Compound & System & Theory & Remark & Result \\
\hline
amorphous In-Zn oxide (In:Zn = 5:1) & In atom (bonded to 6 O; 3.57 Å from the defect) at interstitial H (charge -1; as H on metal; nearest metals Zn at 1.7 Å, In at 1.9 Å, In at 2.3 Å, In at 3.1 Å and In at 3.4 Å) & DFT (r2SCAN) & such values missed their lab check, which had only other elements; a learned potential made the glass; usually not the lowest form at this charge & quadrupole coupling C_Q of ¹¹⁵In 168 MHz; field-gradient asymmetry η 0.68 \\
a-InGaO (In:Ga = 3:1) & In atom (bonded to 6 O; to 5 O without the defect; 2.49 Å from the defect) at two interstitial H from a split H2 (charge 0; as one H on metal and a hydroxyl; the metals nearest to either H are In at 1.9 Å, In at 2.4 Å, Ga at 2.4 Å, In at 2.5 Å and In at 2.9 Å) & LAK on r2SCAN geometries & such values missed their lab check, which had only other elements; a learned potential made the glass & quadrupole coupling C_Q of ¹¹⁵In -150 MHz \\
amorphous oxide with a metal composition of In:Ga:Zn = 10:1:1 & In atom (bonded to 6 O; 3.49 Å from the defect) at interstitial H (charge -1; as a hydroxyl; nearest metals In at 2.6 Å, In at 2.6 Å, In at 2.8 Å, In at 2.9 Å and Zn at 2.9 Å) & DFT (r2SCAN) & such values missed their lab check, which had only other elements; a learned potential made the glass; metals trap two of the electrons, and in HSE06 such forms are almost never as stable as charge +1; includes a lasting rearrangement of the glass; the sign means little, as η is near 1 & quadrupole coupling C_Q of ¹¹⁵In -140 MHz; field-gradient asymmetry η 0.98 \\
amorphous oxide with a metal composition of In:Ga:Zn = 1:4:1 & In atom (bonded to 6 O; 3.58 Å from the defect) at an O vacancy (charge 0; the missing O was bonded to 1 In and 2 Ga; nearest metals Ga at 1.3 Å, In at 1.9 Å, Ga at 2.0 Å, Zn at 3.3 Å and Ga at 3.4 Å) & LAK on r2SCAN geometries & such values missed their lab check, which had only other elements; a learned potential made the glass & quadrupole coupling C_Q of ¹¹⁵In 173 MHz \\
a-InGaZnO$_{4}$ cooled at a rate of 3 × 10¹² K/s & In atom (bonded to 6 O at 2.07 to 2.27 Å), quenched sample no. 6, free of defects & r2SCAN with semicore states & such values missed their lab check, which had only other elements; a learned potential made the glass; the sign means little, as η is near 1 & quadrupole coupling C_Q of ¹¹⁵In -104 MHz \\
amorphous oxide with a metal composition of In:Ga:Zn = 2:1:2 & In atom (bonded to 5 O at 2.05 to 2.39 Å), quenched sample no. 6, free of defects & LAK on r2SCAN geometries & such values missed their lab check, which had only other elements; a learned potential made the glass & quadrupole coupling C_Q of ¹¹⁵In 252 MHz \\
In$_{2}$O$_{3}$ with an amorphous structure & In atom (bonded to 6 O; to 7 O without the defect; 2.32 Å from the defect) at an O vacancy (charge +2; the missing O was bonded to 4 In; nearest metals In at 2.1 Å, In at 2.3 Å, In at 2.6 Å, In at 2.7 Å and In at 3.3 Å) & LAK on r2SCAN geometries & such values missed their lab check, which had only other elements; a learned potential made the glass & quadrupole coupling C_Q of ¹¹⁵In 124 MHz \\
amorphous In-Zn oxide (In:Zn = 2:1) & In atom (bonded to 5 O; 3.95 Å from the defect) at interstitial H (charge -1; as H on metal; nearest metals In at 1.7 Å, Zn at 1.8 Å, In at 2.1 Å, In at 3.3 Å and In at 3.4 Å) & DFT (r2SCAN) & such values missed their lab check, which had only other elements; a learned potential made the glass; usually not the lowest form at this charge & quadrupole coupling C_Q of ¹¹⁵In -246 MHz; field-gradient asymmetry η 0.42 \\
a-InGaO (In:Ga = 2:1) & In atom (bonded to 6 O at 2.09 to 2.39 Å), quenched sample no. 7, free of defects & LAK on r2SCAN geometries & such values missed their lab check, which had only other elements; a learned potential made the glass & quadrupole coupling C_Q of ¹¹⁵In 92 MHz \\
amorphous oxide with a metal composition of In:Ga:Zn = 2:3:1 & In atom (bonded to 5 O; to 6 O without the defect; 2.48 Å from the defect) at an O vacancy (charge 0; the missing O was bonded to 2 In and 2 Ga; nearest metals Ga at 1.6 Å, In at 1.8 Å, In at 2.5 Å, Ga at 2.8 Å and Zn at 2.9 Å) & DFT (r2SCAN) & such values missed their lab check, which had only other elements; a learned potential made the glass & quadrupole coupling C_Q of ¹¹⁵In 262 MHz; field-gradient asymmetry η 0.83 \\
amorphous In-Ga-Zn oxide (In:Ga:Zn = 3:1:1) & In atom (bonded to 6 O; 3.54 Å from the defect) (the lower in coupling of 2 such) at an O vacancy with one H 2.1 Å away (charge -1; as H on metal; the missing O was bonded to 1 In and 3 Zn; the metals nearest to the vacant site are Zn at 1.6 Å, Zn at 1.9 Å, In at 2.0 Å, Zn at 2.7 Å and Zn at 3.3 Å) & DFT (r2SCAN) & such values missed their lab check, which had only other elements; a learned potential made the glass; it may ionize in a larger cell; metals trap two of the electrons, and in HSE06 such forms are almost never as stable as charge +1 & quadrupole coupling C_Q of ¹¹⁵In 156 MHz; field-gradient asymmetry η 0.35 \\
amorphous In-Ga-Zn oxide (In:Ga:Zn = 2:1:3) & In atom (bonded to 6 O; 3.60 Å from the defect) at an O vacancy holding one H (charge -1; as H on metal; the missing O was bonded to 2 In and 2 Zn; nearest metals Zn at 1.5 Å, In at 1.7 Å, Zn at 2.1 Å, In at 2.5 Å and In at 3.5 Å) & LAK on r2SCAN geometries & such values missed their lab check, which had only other elements; a learned potential made the glass; it may ionize in a larger cell; metals trap two of the electrons, and in HSE06 such forms are almost never as stable as charge +1 & quadrupole coupling C_Q of ¹¹⁵In 168 MHz \\
a-InGaO (In:Ga = 1:2) & In atom (bonded to 5 O at 2.09 to 2.22 Å), quenched sample no. 8, free of defects & r2SCAN with semicore states & such values missed their lab check, which had only other elements; a learned potential made the glass & quadrupole coupling C_Q of ¹¹⁵In -212 MHz \\
amorphous oxide with a metal composition of In:Ga:Zn = 4:2:3 & In atom (bonded to 6 O; 3.76 Å from the defect) at an O vacancy holding one H (charge -1; as H on metal; the missing O was bonded to 2 In and 1 Ga; nearest metals In at 1.8 Å, In at 1.8 Å, Ga at 2.1 Å, In at 3.1 Å and Ga at 3.2 Å) & DFT (r2SCAN) & such values missed their lab check, which had only other elements; a learned potential made the glass; it may ionize in a larger cell; metals trap two of the electrons, and in HSE06 such forms are almost never as stable as charge +1 & quadrupole coupling C_Q of ¹¹⁵In -123 MHz; field-gradient asymmetry η 0.51 \\
amorphous In-Ga-Zn oxide (In:Ga:Zn = 2:1:1) & In atom (bonded to 6 O; 3.58 Å from the defect) at an O vacancy with one H 2.3 Å away (charge -1; as H on metal; the missing O was bonded to 1 In, 1 Ga and 1 Zn; the metals nearest to the vacant site are Ga at 1.6 Å, In at 1.8 Å, Zn at 2.6 Å, Zn at 2.9 Å and Ga at 3.4 Å) & HSE06 on r2SCAN geometries & such values missed their lab check, which had only other elements; a learned potential made the glass; metals trap two of the electrons, and in HSE06 such forms are almost never as stable as charge +1 & quadrupole coupling C_Q of ¹¹⁵In -140 MHz \\
a-InZnO (In:Zn = 1:2) & In atom (bonded to 5 O; 3.13 Å from the defect) at interstitial H (charge -1; as a hydroxyl; nearest metals Zn at 2.4 Å, Zn at 2.5 Å, Zn at 2.5 Å, Zn at 2.5 Å and In at 3.1 Å) & HSE06 on r2SCAN geometries & such values missed their lab check, which had only other elements; a learned potential made the glass; it may ionize in a larger cell; metals trap two of the electrons, and in HSE06 such forms are almost never as stable as charge +1; includes a lasting rearrangement of the glass; the sign means little, as η is near 1 & quadrupole coupling C_Q of ¹¹⁵In 202 MHz \\
amorphous oxide with a metal composition of In:Ga:Zn = 5:1:3 & In atom (bonded to 5 O; 3.67 Å from the defect) at an O vacancy (charge +2; the missing O was bonded to 1 In, 1 Ga and 1 Zn; nearest metals Ga at 1.8 Å, Zn at 2.1 Å, In at 2.4 Å, Zn at 3.3 Å and In at 3.4 Å) & LAK on r2SCAN geometries & such values missed their lab check, which had only other elements; a learned potential made the glass & quadrupole coupling C_Q of ¹¹⁵In -229 MHz \\
amorphous oxide with a metal composition of In:Ga:Zn = 4:1:1 & In atom (bonded to 6 O at 2.08 to 2.61 Å), quenched sample no. 7, free of defects & r2SCAN with semicore states & such values missed their lab check, which had only other elements; a learned potential made the glass & quadrupole coupling C_Q of ¹¹⁵In 288 MHz \\
amorphous oxide with a metal composition of In:Ga:Zn = 3:2:1 & In atom (bonded to 6 O; 3.37 Å from the defect) at an O vacancy with one H 2.0 Å away (charge -1; as H on metal; the missing O was bonded to 3 In and 1 Ga; the metals nearest to the vacant site are Ga at 1.8 Å, In at 1.8 Å, In at 2.2 Å, In at 2.4 Å and Ga at 3.8 Å) & DFT (r2SCAN) & such values missed their lab check, which had only other elements; a learned potential made the glass; it may ionize in a larger cell; metals trap two of the electrons, and in HSE06 such forms are almost never as stable as charge +1; the sign means little, as η is near 1 & quadrupole coupling C_Q of ¹¹⁵In -135 MHz; field-gradient asymmetry η 0.91 \\
amorphous In-Zn oxide (In:Zn = 1:1) & In atom (bonded to 6 O; to 5 O without the defect; 3.80 Å from the defect) at an O vacancy (charge 0; the missing O was bonded to 4 In; nearest metals In at 1.4 Å, In at 2.0 Å, In at 2.4 Å, In at 2.5 Å and Zn at 3.3 Å) & DFT (r2SCAN) & such values missed their lab check, which had only other elements; a learned potential made the glass; the sign means little, as η is near 1 & quadrupole coupling C_Q of ¹¹⁵In 175 MHz; field-gradient asymmetry η 0.91 \\
amorphous oxide with a metal composition of In:Ga:Zn = 3:1:2 & In atom (bonded to 5 O; 3.52 Å from the defect) at an O vacancy with one H 4.4 Å away (charge -1; as H on metal; the missing O was bonded to 3 In; the metals nearest to the vacant site are In at 1.5 Å, In at 2.2 Å, Ga at 2.5 Å, In at 2.7 Å and In at 3.5 Å) & DFT (r2SCAN) & such values missed their lab check, which had only other elements; a learned potential made the glass; it may ionize in a larger cell; metals trap two of the electrons, and in HSE06 such forms are almost never as stable as charge +1; includes a lasting rearrangement of the glass & quadrupole coupling C_Q of ¹¹⁵In -171 MHz; field-gradient asymmetry η 0.89 \\
amorphous oxide with a metal composition of In:Ga:Zn = 1:1:2 & In atom (bonded to 5 O; to 6 O without the defect; 2.36 Å from the defect) at an O vacancy (charge +2; the missing O was bonded to 2 In and 2 Zn; nearest metals Zn at 2.3 Å, In at 2.3 Å, In at 2.4 Å, Zn at 2.9 Å and Zn at 3.2 Å) & DFT (r2SCAN) & such values missed their lab check, which had only other elements; a learned potential made the glass; includes a lasting rearrangement of the glass & quadrupole coupling C_Q of ¹¹⁵In 213 MHz; field-gradient asymmetry η 0.81 \\
amorphous In-Ga-Zn oxide (In:Ga:Zn = 1:2:1) & In atom (bonded to 6 O; 3.18 Å from the defect) at an O vacancy with one H 3.9 Å away (charge -1; as H on metal; the missing O was bonded to 1 In, 2 Ga and 1 Zn; the metals nearest to the vacant site are Ga at 1.8 Å, In at 2.0 Å, In at 2.2 Å, Zn at 2.5 Å and In at 3.2 Å) & DFT (r2SCAN) & such values missed their lab check, which had only other elements; a learned potential made the glass; the structure isn't a minimum in HSE06; metals trap two of the electrons, and in HSE06 such forms are almost never as stable as charge +1 & quadrupole coupling C_Q of ¹¹⁵In -264 MHz; field-gradient asymmetry η 0.88 \\
amorphous In-Zn oxide (In:Zn = 1:3) & In atom (bonded to 5 O; 3.91 Å from the defect) at an O vacancy holding one H (charge +1; as H on metal; the missing O was bonded to 1 In and 3 Zn; nearest metals Zn at 1.8 Å, Zn at 2.0 Å, In at 2.4 Å, Zn at 2.5 Å and Zn at 3.0 Å) & LAK on r2SCAN geometries & such values missed their lab check, which had only other elements; a learned potential made the glass & quadrupole coupling C_Q of ¹¹⁵In 286 MHz \\
a-InGaO (In:Ga = 1:1) & In atom (bonded to 5 O; 3.58 Å from the defect) at an O vacancy (charge 0; the missing O was bonded to 1 In and 2 Ga; nearest metals Ga at 1.5 Å, Ga at 1.7 Å, In at 2.3 Å, In at 3.5 Å and In at 3.6 Å) & HSE06 on r2SCAN geometries & such values missed their lab check, which had only other elements; a learned potential made the glass & quadrupole coupling C_Q of ¹¹⁵In 415 MHz \\
amorphous oxide with a metal composition of In:Ga:Zn = 1:3:6 & In atom (bonded to 6 O; 3.37 Å from the defect) at interstitial H (charge +1; as a hydroxyl; nearest metals Ga at 2.4 Å, Ga at 2.5 Å, Zn at 2.8 Å, In at 3.4 Å and Zn at 3.5 Å) & HSE06 on r2SCAN geometries & such values missed their lab check, which had only other elements; a learned potential made the glass & quadrupole coupling C_Q of ¹¹⁵In 113 MHz \\